* orthorhombic (Pca2_1) Hf0.5Zr0.5O2(001) ferroelectric capacitor with Ti-terminated TiN(111) electrodes at zero bias, 8 cation planes thick, ordered alloy, rock-salt TiN strained to fit the film, abrupt single-domain model, polarization counted from cubic fluorite, with 1 O added for each outermost cation at its top interface, at the bottom electrode: PBEsol with a finer k-mesh on r2SCAN+rVV10 geometries (remark: the same calculation in r2SCAN+rVV10 missed its lab check; a band edge is near the Fermi level in r2SCAN+rVV10, so carriers may spill into the film; electrons in the film probably pin an interface's barrier; includes any change in the interface's bonding) change in the interfacial barrier EC − EF on ferroelectric switching (P away from minus toward the electrode) 0.44 eV
* short-circuited W(110)/Pca2_1-Hf0.5Zr0.5O2(001)/W(110) heterostructure, 10 cation planes thick, ordered alloy, bcc W strained to fit the film, abrupt single-domain model, polarization counted from cubic fluorite: PBEsol with a finer k-mesh on r2SCAN+rVV10 geometries (remark: the same calculation in r2SCAN+rVV10 missed its lab check; includes any change in the interface's bonding) change in the interfacial barrier EC − EF on ferroelectric switching (P away from minus toward the electrode) -0.44 eV
* a shorted capacitor of polar (Pca21) ZrO2 (001) between Ir(111) electrodes, 8 cation planes thick, fcc Ir strained to fit the film, abrupt single-domain model, polarization counted from cubic fluorite: PBEsol with a finer k-mesh on r2SCAN+rVV10 geometries (remark: the same calculation in r2SCAN+rVV10 missed its lab check; the electrode is strained by up to 6.2%; includes any change in the interface's bonding) change in the interfacial barrier EC − EF on ferroelectric switching (P away from minus toward the electrode) 0.00 eV
* short-circuited IrAl/PbZr0.5Ti0.5O3/IrAl (001) heterostructure with Ir-terminated IrAl and with PbZr0.5Ti0.5O3 in the tetragonal P4mm phase, 16 cation planes thick, ending in (Zr,Ti)O2 below and PbO above, ordered alloy, CsCl-type IrAl strained to fit the film, abrupt single-domain model, at the top electrode: TASK on r2SCAN+rVV10 geometries (remark: the same calculation in r2SCAN+rVV10 missed its lab check; the electrode is strained by up to 5.7%; sensitive to the k-mesh; carriers spilled into the film in r2SCAN+rVV10, so barriers and fields reflect a pinned band edge, not the interface; includes any change in the interface's bonding) change in the interfacial barrier EC − EF on ferroelectric switching (P away from minus toward the electrode) 0.07 eV
* a shorted capacitor of polar (Pca21) Hf0.5Zr0.5O2 (001) between O-ended RuO2(100) electrodes, 8 cation planes thick, ordered alloy, rutile RuO2 strained to fit the film, abrupt single-domain model, polarization counted from cubic fluorite, with 1/2 O removed and 1/2 N added for each outermost cation at its top interface, at the bottom electrode: r2SCAN+rVV10 (remark: this method missed its lab check; an electrode reconstructed; sensitive to spin; includes any change in the interface's bonding) change in the interfacial barrier EC − EF on ferroelectric switching (P away from minus toward the electrode) 1.86 eV, effective screening length λ_eff 0.245 Å
* capacitor stack at 0 V (film: wurtzite AlN (0001), both electrodes: Ru (0001)), 8 cation planes thick, hcp Ru strained to fit the film, abrupt single-domain model, with 1 N added for each outermost cation at its top interface, at the bottom electrode: RPBE on r2SCAN+rVV10 geometries (remark: the same calculation in r2SCAN+rVV10 missed its lab check; includes any change in the interface's bonding) change in the interfacial barrier EC − EF on ferroelectric switching (P away from minus toward the electrode) -0.11 eV
* a shorted capacitor of polar (Pca21) ZrO2 (001) between V-ended VN(111) electrodes, 8 cation planes thick, rock-salt VN strained to fit the film, abrupt single-domain model, polarization counted from cubic fluorite: LDA on r2SCAN+rVV10 geometries (remark: the same calculation in r2SCAN+rVV10 missed its lab check; the electrode is strained by up to 5.0%; includes any change in the interface's bonding) change in the interfacial barrier EC − EF on ferroelectric switching (P away from minus toward the electrode) -0.38 eV
* short-circuited VN(001)/BaTiO3(001)/VN(001) heterostructure with BaTiO3 in the tetragonal P4mm phase, 16 cation planes thick, ending in TiO2 below and BaO above, rock-salt VN strained to fit the film, abrupt single-domain model, at the top electrode: LDA on r2SCAN+rVV10 geometries (remark: the same calculation in r2SCAN+rVV10 missed its lab check; carriers spilled into the film in r2SCAN+rVV10, so barriers and fields reflect a pinned band edge, not the interface; includes any change in the interface's bonding) change in the interfacial barrier EC − EF on ferroelectric switching (P away from minus toward the electrode) -0.35 eV
* tetragonal P4mm PbZr0.5Ti0.5O3(001) ferroelectric capacitor with Pd(001) electrodes under short-circuit boundary conditions, 16 cation planes thick, ending in (Zr,Ti)O2 below and PbO above, ordered alloy, fcc Pd strained to fit the film, single domain, at the top electrode: TASK on r2SCAN+rVV10 geometries (remark: the same calculation in r2SCAN+rVV10 missed its lab check; sensitive to the k-mesh; sensitive to spin; an interface reacted; includes any change in the interface's bonding) change in the interfacial barrier EC − EF on ferroelectric switching (P away from minus toward the electrode) -0.32 eV
* capacitor at V = 0 (film: wurtzite Zn0.67Mg0.33O (0001), both electrodes: TaC (111) with Ta termination), 8 cation planes thick, ordered alloy with zigzag chains of the rarer cation, rock-salt TaC strained to fit the film, single domain: LDA on r2SCAN+rVV10 geometries (remark: the same calculation in r2SCAN+rVV10 missed its lab check; an interface reacted; a band edge is near the Fermi level in r2SCAN+rVV10, so carriers may spill into the film; includes any change in the interface's bonding) change in the interfacial barrier EC − EF on ferroelectric switching (P away from minus toward the electrode) 0.22 eV
* a shorted capacitor of polar (Pca21) Hf0.5Zr0.5O2 (111) between Ru(0001) electrodes, 6 cation planes thick, ordered alloy, hcp Ru strained to fit the film, abrupt single-domain model, polarization counted from cubic fluorite, with Pt in place of the metal of the electrode's first plane at its top interface, at the bottom electrode: PBEsol on r2SCAN+rVV10 geometries (remark: the same calculation in r2SCAN+rVV10 missed its lab check; includes any change in the interface's bonding) change in the interfacial barrier EC − EF on ferroelectric switching (P away from minus toward the electrode) -0.21 eV
* wurtzite Al0.67Sc0.33N(0001) capacitor with short-circuited Pt(111) electrodes, 8 cation planes thick, ordered alloy with zigzag chains of the rarer cation, fcc Pt strained to fit the film, abrupt single-domain model, with Al in place of the metal of the electrode's first plane at its top interface, at the top electrode: RPBE on r2SCAN+rVV10 geometries (remark: the same calculation in r2SCAN+rVV10 missed its lab check; an electrode reconstructed; includes any change in the interface's bonding) change in the interfacial barrier EC − EF on ferroelectric switching (P away from minus toward the electrode) 0.70 eV
* a shorted capacitor of polar (Pca21) Hf0.5Zr0.5O2 (111) between Pt(111) electrodes, 6 cation planes thick, ordered alloy, fcc Pt strained to fit the film, abrupt single-domain model, polarization counted from cubic fluorite, with 1/2 N added for each outermost cation at its top interface, at the bottom electrode: PBEsol on r2SCAN+rVV10 geometries (remark: the same calculation in r2SCAN+rVV10 missed its lab check; an electrode reconstructed; includes any change in the interface's bonding) change in the interfacial barrier EC − EF on ferroelectric switching (P away from minus toward the electrode) -0.02 eV
* shorted capacitor of wurtzite Al0.67Sc0.33N (0001) on Pt(111) and under Zr-ended ZrN(111), 8 cation planes thick, ordered alloy with zigzag chains of the rarer cation, fcc Pt and rock-salt ZrN strained to fit the film, abrupt single-domain model, at the bottom electrode: spin-polarized r2SCAN+rVV10 on geometries relaxed without spin (remark: the same calculation in r2SCAN+rVV10 missed its lab check; includes any change in the interface's bonding) change in the interfacial barrier EC − EF on ferroelectric switching (P away from minus toward the electrode) -0.58 eV
* metal-ferroelectric-metal stack of (111)-oriented Pca2_1 Hf0.5Zr0.5O2 and Ir(111) electrodes at zero bias, 6 cation planes thick, ordered alloy, fcc Ir strained to fit the film, abrupt single-domain model, polarization counted from cubic fluorite, with 1/2 F added for each outermost cation at its top interface, at the bottom electrode: RPBE on r2SCAN+rVV10 geometries (remark: the same calculation in r2SCAN+rVV10 missed its lab check; includes any change in the interface's bonding) change in the interfacial barrier EC − EF on ferroelectric switching (P away from minus toward the electrode) -0.12 eV